W4SiTe8 [F-43m] by r2SCAN+rVV10 → volumetric mass density 9.26 g/cc, decomposition energy ΔE$_{d}$ (compound minus competing phases) 118 meV/atom, cohesive energy (E$_{coh}$) 4.51 eV/atom, D(E$_{F}$) 0.22 per eV per atom
Br$_{2}$F$_{2}$Rb$_{2}$Sn [Pnma] by r2SCAN+rVV10 → volumetric mass density 4.00 g/cc, cohesive energy (E$_{coh}$) 3.59 eV/atom
ordered InSe$_{0.25}$S$_{0.75}$ [Pmn2$_{1}$] by r2SCAN+rVV10 → volumetric mass density 4.36 g/cc, decomposition energy ΔE$_{d}$ (compound minus competing phases) 143 meV/atom, cohesive energy (E$_{coh}$) 3.36 eV/atom
barium palladium sulfide (Ba$_{5}$Pd$_{4}$S) [P$\bar{4}$m2] by DFT-r2SCAN → volumetric mass density 6.00 g/cc, decomposition energy ΔE$_{d}$ (compound minus competing phases) 38 meV/atom, cohesive energy (E$_{coh}$) 3.87 eV/atom, D(E$_{F}$) 0.19 per eV per atom
perovskite GdO$_{3}$Ti by DFT-r2SCAN → volumetric mass density 7.16 g/cc, decomposition energy ΔE$_{d}$ (compound minus competing phases) 2 meV/atom, cohesive energy (E$_{coh}$) 6.94 eV/atom
C$_{2}$H$_{6}$B$_{2}$F$_{2}$ [P$\bar{1}$] by r2SCAN+D4 → volumetric mass density 1.29 g/cc, decomposition energy ΔE$_{d}$ (compound minus competing phases) 131 meV/atom
Co$_{4}$PtGa$_{5}$ intermetallic [R$\bar{3}$m] by DFT-r2SCAN → volumetric mass density 10.40 g/cc, decomposition energy ΔE$_{d}$ (compound minus competing phases) 44 meV/atom, cohesive energy (E$_{coh}$) 4.14 eV/atom, D(E$_{F}$) 0.24 per eV per atom
yttrium gallium nitride (YGa$_{2}$N$_{3}$) [Cmc2$_{1}$] by DFT-r2SCAN → volumetric mass density 5.67 g/cc, cohesive energy (E$_{coh}$) 5.01 eV/atom
tungsten rhenium carbide (WRe$_{8}$C) [Pmn2$_{1}$] by DFT-r2SCAN → volumetric mass density 20.15 g/cc, decomposition energy ΔE$_{d}$ (compound minus competing phases) 48 meV/atom, cohesive energy (E$_{coh}$) 7.58 eV/atom, D(E$_{F}$) 0.66 per eV per atom
Ba3Sn2O5S2 [P4/mmm] by r2SCAN+rVV10 → volumetric mass density 6.17 g/cc, decomposition energy ΔE$_{d}$ (compound minus competing phases) 28 meV/atom, cohesive energy (E$_{coh}$) 5.19 eV/atom
iridium boride (Ir$_{3}$B$_{2}$) [R$\bar{3}$c] by DFT-r2SCAN → volumetric mass density 16.96 g/cc, decomposition energy ΔE$_{d}$ (compound minus competing phases) 176 meV/atom, cohesive energy (E$_{coh}$) 6.82 eV/atom, D(E$_{F}$) 0.69 per eV per atom
silver cobalt tin sulfide (Ag$_{2}$CoSnS$_{4}$) [I$\bar{4}$] by r2SCAN+rVV10 → volumetric mass density 4.88 g/cc, decomposition energy ΔE$_{d}$ (compound minus competing phases) 36 meV/atom, cohesive energy (E$_{coh}$) 3.76 eV/atom
Ca3Al4 [Immm] by r2SCAN+rVV10 → volumetric mass density 2.16 g/cc, decomposition energy ΔE$_{d}$ (compound minus competing phases) 56 meV/atom, cohesive energy (E$_{coh}$) 3.37 eV/atom, D(E$_{F}$) 0.43 per eV per atom
CaMg$_{5}$Bi$_{4}$ intermetallic [P$\bar{3}$m1] by r2SCAN+rVV10 → volumetric mass density 5.80 g/cc, decomposition energy ΔE$_{d}$ (compound minus competing phases) 2 meV/atom, cohesive energy (E$_{coh}$) 2.65 eV/atom
GaSn$_{2}$Bi intermetallic [I$\bar{4}$2d] by r2SCAN+rVV10 → volumetric mass density 6.42 g/cc, decomposition energy ΔE$_{d}$ (compound minus competing phases) 52 meV/atom, cohesive energy (E$_{coh}$) 3.05 eV/atom, D(E$_{F}$) 0.08 per eV per atom
barium aluminum germanide (BaAl$_{2}$Ge$_{2}$) [I4/mmm] by DFT-PBEsol → volumetric mass density 4.98 g/cc, D(E$_{F}$) 0.19 per eV per atom
La$_{2}$NiOs$_{3}$ intermetallic [R$\bar{3}$m] by DFT-r2SCAN → volumetric mass density 13.51 g/cc, decomposition energy ΔE$_{d}$ (compound minus competing phases) 1 meV/atom, cohesive energy (E$_{coh}$) 6.30 eV/atom, D(E$_{F}$) 0.45 per eV per atom
K3BiTe3 [P213] by DFT-r2SCAN → volumetric mass density 4.14 g/cc, decomposition energy ΔE$_{d}$ (compound minus competing phases) -18 meV/atom, cohesive energy (E$_{coh}$) 2.63 eV/atom
Ca2Sc3N4 [R-3m] by DFT-r2SCAN → volumetric mass density 3.41 g/cc, cohesive energy (E$_{coh}$) 5.61 eV/atom, D(E$_{F}$) 0.069 per eV per atom
AgGaP$_{4}$SiSn [I$\bar{4}$] by DFT-r2SCAN → volumetric mass density 4.36 g/cc, decomposition energy ΔE$_{d}$ (compound minus competing phases) 25 meV/atom, cohesive energy (E$_{coh}$) 3.61 eV/atom
lithium calcium telluride (Li$_{2}$CaTe$_{2}$) [P$\bar{3}$m1], without spin polarization by DFT-r2SCAN → volumetric mass density 3.84 g/cc, cohesive energy (E$_{coh}$) 3.44 eV/atom
actinium cobalt oxide (AcCoO$_{3}$) [Pm$\bar{3}$m] by DFT-r2SCAN → volumetric mass density 9.06 g/cc, decomposition energy ΔE$_{d}$ (compound minus competing phases) 22 meV/atom, cohesive energy (E$_{coh}$) 5.85 eV/atom
O$_{3}$SbTl [P6$_{3}$22] by r2SCAN+rVV10 → volumetric mass density 7.22 g/cc, decomposition energy ΔE$_{d}$ (compound minus competing phases) -82 meV/atom, cohesive energy (E$_{coh}$) 4.17 eV/atom
B$_{3}$LiSi [R$\bar{3}$m] by DFT-r2SCAN → volumetric mass density 1.94 g/cc, decomposition energy ΔE$_{d}$ (compound minus competing phases) 53 meV/atom, cohesive energy (E$_{coh}$) 5.13 eV/atom